DFT results

Calculations on ordered SrMgAuSi₁.₅Ge₀.₅ [#5] with r2SCAN yield a near-Fermi-level density of states (DOS, window half-width ≈ 0.4 eV) of 0.225 states/eV per atom, a largest normal-mode wavenumber at the simulation cell's Brillouin-zone center of 401.2 cm⁻¹ and a ΔH_mix relative to SrMgAuSi₂ (I-4m2) and SrMgAuGe₂ (I-4m2) of -1.812 meV/atom.
Calculations on Ga₄InMgS₈ [#216] with r2SCAN yield a near-Fermi-level density of states (DOS, window half-width ≈ 0.4 eV) of 0.181 states/eV per atom.
With r2SCAN, we obtain for MoHfGe [#62] ((100) in-plane biaxial strain of +1.5%) a near-Fermi-level density of states (DOS, window half-width ≈ 0.4 eV) of 0.426 states/eV per atom, an E_strain of 7.322 meV/atom and an avg. in-plane stress (+ = tension) of 4.532 GPa.
With AM05, we obtain for Hf2TiZr6Ag3 [Cmmm] a near-Fermi-level density of states (DOS, window half-width ≈ 0.4 eV) of 0.895 states/eV per atom.